Calculated properties

r2SCAN+rVV10 gives the reaction O-H* + Ru(tmm)(CO)3 → O-Ru(CO)3(tmm·H)* (Ru(tmm)(CO)3 = tricarbonyl(trimethylenemethane)ruthenium) at a full inhibitor layer of bis(dimethylamino)dimethylsilane (bound by SiMe2(NMe2)2 + H* → SiC4H12N* + C2H7N; 0.7 per nm²) on methylated amorphous SiO$_2$ with 2.8 Si-CH$_3$/nm² and 1.4 OH/nm² (model of SiOCH) (1.45 nm² cell) (remark: not checked against measurements; one patch of a glass that a learned potential made; the slab may have a lower form) a transition-state energy (relative to the separated reactants) of 1.26 eV, an activation barrier (from the adsorbed state) of 1.85 eV, a shift of the transition-state energy by the inhibitor (inhibited less uninhibited surface, each at its best site) of 0.81 eV and a reaction energy (from the separated reactants to the adsorbed products) of 0.37 eV.